Computed values

Within HISS, a germanium–phosphorus defect pair (Ge_Si–P_Si) in β-Si3N4 (total magnetic moment 1 μB for q = 0 and 0 μB for q = -1, metastable configuration at q = 0) (remark: one charge is never the lowest (negative U); it has rearranged away from the named sites; one vibration describes it poorly; from an extrapolated curve; such barriers missed their lab check, and real ones can be far lower) is found to have a classical hole-capture energy barrier from the crossing of the configuration-coordinate curves, initial charge -1 of 0.60 eV.
Within r2SCAN+rVV10, the reaction P-O + HCl → P-Cl + H-O of one molecule with one P-O bond in borophosphosilicate glass with three B and two P to 14 Si (modelled as Si28B6P4O75) (at one 1.56 Å bond picked as typical, with the attacked P bonded to 4 O, and the leaving O to 1 P and 1 Si at an angle of 147° to the bond, with the molecule beside it, before it reacts) (remark: the glass is a bond-switching model) is found to have a P–O distance for the scissile bond (attacked to departing atom) of 1.53 Å, a d(P–Cl) between the attacked atom and the Cl from the molecule of 3.44 Å, an internuclear distance r from the transferred H to the Cl of the attacking molecule of 1.35 Å and an internuclear distance r from the migrating H to the leaving-group O of 2.47 Å.
Within DD-PBE0 on HSE06 geometries, a chlorine–magnesium defect pair (Cl_O–Mg_Zr) in m-ZrO2 (charge 0, spin 1/2, on the O site with 3 Zr at a mean 2.09 Å, about C1 symmetry, nucleus: Zr with 7 O at 2.09 to 2.21 Å and 1 Cl at 3.26 Å, 2.14 Å from the atom with the most spin) (remark: this charge is never the stable one) is found to have a quadrupolar coupling constant of ⁹¹Zr of -35.3 MHz and a Voronoi atomic spin population ρ of -0.013 electrons.
A carbon–vacancy defect pair (C_B–v_B) in hexagonal BN (at the measured lattice, charge -1, spin 1/2, about Cs symmetry, nucleus: N with 3 B at 1.44 to 1.50 Å, 2.47 Å from the atom with the most spin) was studied in HSE06, where its ¹⁴N HFC principal value Aii (lowest in magnitude) equals 7.49 MHz, its nitrogen-14 hyperfine interaction tensor eigenvalue with the middle absolute value equals 7.51 MHz, its largest-magnitude principal component of the nitrogen-14 hyperfine interaction equals 11.4 MHz and its core-polarization contribution to the ¹⁴N isotropic hyperfine coupling constant equals -1.03 MHz.